Computed values

| Formula | Symmetry | Theory | Remark | Result | experiment |
|---|---|---|---|---|---|
| tetragonal SrMg2AgSi | I4mm | GGA-PBEsol | - | ρ 3.926 g/cc; ⟨dNN⟩ 2.768 Å; cell parameter a 4.415 Å; unit-cell parameter c 11.81 Å; average nearest-neighbor distance at the 16-coordinate Sr site 3.528 Å | - |
| monoclinic cupric sulfide | C2/c | r²SCAN | - | ρ 4.899 g/cc; ⟨dNN⟩ 2.248 Å; cell parameter a 5.571 Å; length of lattice vector b 4.116 Å; unit-cell parameter c 5.862 Å; lattice parameter β (conventional cell) 105.4 ° | CuS (covellite, P63/mmc): density 4.6 g/cm³ |
| trigonal TeAsBr | P3m1 | HSE06+D3 | - | ρ 5.460 g/cc; ⟨dNN⟩ 2.791 Å; cell parameter a 3.923 Å; unit-cell parameter c 6.443 Å; average nearest-neighbor distance at the 3-coordinate Br site 2.864 Å | - |
| monoclinic ordered HgSe0.5Te0.5 | C2 | r²SCAN | - | ρ 7.762 g/cc; ⟨dNN⟩ 2.716 Å; cell parameter a 9.043 Å; length of lattice vector b 25.43 Å; unit-cell parameter c 6.388 Å; lattice parameter β (conventional cell) 134.9 ° | - |
| rhombohedral Sr3Bi2S6 | R-3m | HSE06+D3 | - | ρ 4.923 g/cc; ⟨dNN⟩ 2.883 Å; cell parameter a 4.140 Å; unit-cell parameter c 59.53 Å; avg. 1NN shell distance (S site) 2.933 Å | - |
| Ag8Ga | I4/mmm | r²SCAN | - | ρ 10.05 g/cc; ⟨dNN⟩ 2.851 Å; cell parameter a 8.613 Å; unit-cell parameter c 4.156 Å; average nearest-neighbor distance at the 12-coordinate Ag site 2.896 Å | - |
| cubic Sb2Ir2O7 | Fd-3m | r²SCAN | - | ρ 9.333 g/cc; ⟨dNN⟩ 2.062 Å; cell parameter a 10.17 Å; average nearest-neighbor distance at the 2-coordinate Sb site 2.203 Å | - |
| CdHgTiSe4 | I-4 | r²SCAN | - | ρ 5.724 g/cc; ⟨dNN⟩ 2.484 Å; cell parameter a 5.832 Å; unit-cell parameter c 11.54 Å; average nearest-neighbor distance at the 4-coordinate Hg site 2.683 Å | - |
| trigonal BeCdHgSe3 | P3m1 | r²SCAN | - | ρ 6.169 g/cc; ⟨dNN⟩ 2.442 Å; cell parameter a 4.106 Å; unit-cell parameter c 10.30 Å; avg. 1NN shell distance (Se site) 2.514 Å | - |
| monoclinic Ti2Pd3Au4 | C2/m | r²SCAN | - | ρ 13.91 g/cc; ⟨dNN⟩ 2.733 Å; cell parameter a 9.133 Å; length of lattice vector b 3.918 Å; unit-cell parameter c 8.554 Å; lattice parameter β (conventional cell) 110.2 ° | - |
| rhombohedral vanadium aluminum carbide | R-3m | r²SCAN | - | ρ 4.838 g/cc; ⟨dNN⟩ 2.199 Å; cell parameter a 2.895 Å; unit-cell parameter c 19.99 Å; shortest V nearest-neighbor distance 2.005 Å | V2AlC (P63/mmc): density 4.81 g/cm³ (polycrystal) |
| Cd4MnPd5 | P4/mmm | r²SCAN | not the ground state | ρ 10.42 g/cc; ⟨dNN⟩ 2.781 Å; cell parameter a 3.025 Å; unit-cell parameter c 18.06 Å; avg. 1NN shell distance (Cd site) 2.949 Å | - |